First-principles data

Formula	Case	Theory	Remark	Computed bandgap (applied E-field = -2 V/nm) [eV]	Computed bandgap (applied E-field = 0 V/nm) [eV]	Computed bandgap (applied E-field = 2 V/nm) [eV]
a CuInP2S6-type monolayer of CuGaP2S6 in its polar form	the polar form is taken with its dipole pointing up, in an applied vertical field D/ε0, positive upward, atoms held fixed	HSE06 on r²SCAN+rVV10 geometries	not checked against measurements	2.632	2.655	2.663